Calculated properties

Q: What does HSE06 + spin-orbit coupling give for hole carriers in Al1 O3 Rb3 in C2/m, No. 12 (remark: The holes are so heavy that they may hop rather than move in bands, which the calculation assumes)?
A: The Seebeck coefficient at 300 K (doping 1e+18 per cm³) is 686 μV/K, the Seebeck coefficient at 300 K (doping 1e+19 per cm³) is 488 μV/K, the Seebeck coefficient at 300 K (doping 1e+20 per cm³) is 296 μV/K and the Seebeck coefficient at 300 K (doping 1e+21 per cm³) is 139 μV/K.

Task: estimate the r2SCAN+U result for Co2 Li1 O4 in C2/c, No. 15.
Answer: volume 9.0 Å³ per atom

Q: What does r2SCAN give for Ga1 Mg1 N1 O1 in Pca2₁, No. 29?
A: The highest phonon frequency is 748 cm-1, the highest longitudinal phonon frequency at gamma is 748 cm-1, the mean phonon frequency is 407 cm-1, the Debye temperature of the mean phonon frequency is 780 K, the widest phonon gap is 31 cm-1 and the zero point energy is 75.7 meV/atom.

Task: estimate the r2SCAN+U result for O9 Ti3 V2 in C2/c, No. 15 (at a temperature of 600 K).
Answer: lattice thermal conductivity 3.7 W/(m K), isotopically pure lattice thermal conductivity 3.7 W/(m K), lattice thermal conductivity in 100 nm grains 3.2 W/(m K), lattice thermal diffusivity 0.99 mm²/s, isochoric heat capacity 3.68 MJ/(m³ K) and heat capacity weighted anharmonic linewidth percent of frequency 5.6